{"formula": "Fe7Si4O16", "sg": "P2_1/c", "xc": "r²SCAN+U", "density [g/cm³]": 4.25, "energy above competing phases [meV/atom]": 19}
{"formula": "Ga10Si2O19", "sg": "Pm", "xc": "r2SCAN", "density [g/cm³]": 4.59, "energy above competing phases [meV/atom]": 72, "cohesive energy [eV/atom]": 5.15}
{"formula": "SnS2", "sg": "P21/c", "xc": "rev-vdW-DF2", "density [g/cm³]": 3.72, "energy above competing phases [meV/atom]": 117, "experiment": "SnS2 (berndtite, P-3m1): density = 4.5 g/cm³ (synthetic)"}
{"formula": "BiRu2O6", "sg": "P-31m", "xc": "r2SCAN", "density [g/cm³]": 7.31, "energy above competing phases [meV/atom]": 28, "cohesive energy [eV/atom]": 4.71}
{"formula": "Sc5HfN5", "sg": "C2/m", "xc": "r²SCAN+rVV10", "density [g/cm³]": 5.74, "energy above competing phases [meV/atom]": 28, "cohesive energy [eV/atom]": 6.74, "states at Fermi level [per eV per atom]": 0.28}
{"formula": "Li4Tb3Sn4", "sg": "Immm", "xc": "r2SCAN", "density [g/cm³]": 6.63, "energy above competing phases [meV/atom]": -16, "states at Fermi level [per eV per atom]": 0.23}
{"formula": "CaCd3Se4", "sg": "P-43m", "xc": "r²SCAN+rVV10", "density [g/cm³]": 4.81, "energy above competing phases [meV/atom]": 111, "cohesive energy [eV/atom]": 3.14}
{"formula": "Ti4O5", "sg": "I4/m", "xc": "r2SCAN", "density [g/cm³]": 4.97, "energy above competing phases [meV/atom]": 52, "cohesive energy [eV/atom]": 6.60, "states at Fermi level [per eV per atom]": 0.35}
{"formula": "KCu7S4", "sg": "P1", "xc": "r2SCAN", "density [g/cm³]": 5.21, "energy above competing phases [meV/atom]": 27, "cohesive energy [eV/atom]": 3.71}
{"formula": "TmMoO4F", "sg": "P2_1/c", "xc": "HSE06", "density [g/cm³]": 6.11, "energy above competing phases [meV/atom]": 3}
{"formula": "Zr36Pb12SiO11", "sg": "P2/m", "case": "no spin", "xc": "r2SCAN", "density [g/cm³]": 8.70, "cohesive energy [eV/atom]": 5.76, "states at Fermi level [per eV per atom]": 0.576}
{"formula": "FeCoSi", "sg": "Pnma", "xc": "PBEsol", "density [g/cm³]": 7.66, "energy above competing phases [meV/atom]": 59}
{"formula": "Hf3SnC", "sg": "Cmcm", "xc": "r²SCAN+rVV10", "density [g/cm³]": 12.29, "energy above competing phases [meV/atom]": -27, "cohesive energy [eV/atom]": 7.00, "states at Fermi level [per eV per atom]": 0.42}
{"formula": "RbHg(NO3)Cl2", "sg": "P6_3/mmc", "xc": "r²SCAN+rVV10", "density [g/cm³]": 4.44, "energy above competing phases [meV/atom]": 1, "cohesive energy [eV/atom]": 3.21}
{"formula": "cubic double perovskite Sr2CrTaO6", "xc": "r²SCAN+U", "density [g/cm³]": 6.80, "energy above competing phases [meV/atom]": -61}
{"formula": "CsYHgTe3", "sg": "Cmcm", "xc": "r²SCAN+rVV10", "density [g/cm³]": 6.06, "energy above competing phases [meV/atom]": -25, "cohesive energy [eV/atom]": 3.41}
{"formula": "TiSCl", "sg": "Pmmn", "xc": "r²SCAN+rVV10", "density [g/cm³]": 3.22, "energy above competing phases [meV/atom]": 31, "cohesive energy [eV/atom]": 4.89, "states at Fermi level [per eV per atom]": 0.34}
{"formula": "beta-PdZn", "sg": "P4/mmm", "xc": "r2SCAN", "density [g/cm³]": 10.22, "energy above competing phases [meV/atom]": -69, "cohesive energy [eV/atom]": 3.37, "states at Fermi level [per eV per atom]": 0.20}
{"formula": "GdIrGe", "sg": "Pnma", "xc": "r²SCAN+rVV10", "density [g/cm³]": 12.42, "energy above competing phases [meV/atom]": -25, "cohesive energy [eV/atom]": 6.27, "states at Fermi level [per eV per atom]": 0.40}
{"formula": "Fe3Ni", "sg": "P4/mmm", "xc": "r2SCAN", "density [g/cm³]": 8.11, "energy above competing phases [meV/atom]": 25, "cohesive energy [eV/atom]": 4.70, "states at Fermi level [per eV per atom]": 0.56}
{"formula": "Ni21Pb2P6", "sg": "Fm-3m", "case": "no spin", "xc": "r2SCAN", "density [g/cm³]": 8.99, "cohesive energy [eV/atom]": 4.61, "states at Fermi level [per eV per atom]": 0.156}
{"formula": "Li3V5O8", "sg": "R-3m", "xc": "r2SCAN", "density [g/cm³]": 4.70, "energy above competing phases [meV/atom]": 11, "cohesive energy [eV/atom]": 5.67}
{"formula": "Ba5In4Bi5", "sg": "P4nc", "xc": "r²SCAN+rVV10", "density [g/cm³]": 7.13, "energy above competing phases [meV/atom]": 9, "cohesive energy [eV/atom]": 3.30, "states at Fermi level [per eV per atom]": 0.61}
{"formula": "ZrTiIr", "sg": "Imma", "xc": "r2SCAN", "density [g/cm³]": 10.48, "energy above competing phases [meV/atom]": -48, "cohesive energy [eV/atom]": 6.67, "states at Fermi level [per eV per atom]": 0.72}
{"formula": "LaSi2P6", "sg": "Cmc21", "xc": "r2SCAN", "density [g/cm³]": 3.34, "energy above competing phases [meV/atom]": -23, "cohesive energy [eV/atom]": 4.30}
{"formula": "ordered Cd0.5Zn0.5Te", "sg": "P-4m2", "xc": "r²SCAN+rVV10", "density [g/cm³]": 5.76, "energy above competing phases [meV/atom]": 12, "cohesive energy [eV/atom]": 2.52}
{"formula": "Mn6AlGe", "sg": "C2/m", "xc": "r²SCAN+rVV10", "density [g/cm³]": 6.90, "energy above competing phases [meV/atom]": -15, "cohesive energy [eV/atom]": 3.77, "states at Fermi level [per eV per atom]": 0.46}
{"formula": "Y3Zn11", "sg": "Immm", "xc": "r2SCAN", "density [g/cm³]": 6.70, "energy above competing phases [meV/atom]": -1, "cohesive energy [eV/atom]": 2.42, "states at Fermi level [per eV per atom]": 0.41}
{"formula": "HfNb3N6", "sg": "P2_1/m", "xc": "r2SCAN", "density [g/cm³]": 8.23, "energy above competing phases [meV/atom]": 43, "cohesive energy [eV/atom]": 6.69, "states at Fermi level [per eV per atom]": 0.23}
{"formula": "Nb3Be3B", "sg": "Imm2", "xc": "r2SCAN", "density [g/cm³]": 6.29, "energy above competing phases [meV/atom]": 30, "cohesive energy [eV/atom]": 5.66, "states at Fermi level [per eV per atom]": 0.45}
{"formula": "eitelite Na2Mg(CO3)2", "xc": "r2SCAN", "density [g/cm³]": 2.79, "energy above competing phases [meV/atom]": -9, "cohesive energy [eV/atom]": 5.31, "experiment": "density = 2.729 g/cm³ (288 K)"}
{"formula": "Cu2GeSe2S", "sg": "Cmc21", "xc": "r²SCAN+rVV10", "density [g/cm³]": 5.36, "energy above competing phases [meV/atom]": 34, "cohesive energy [eV/atom]": 3.77}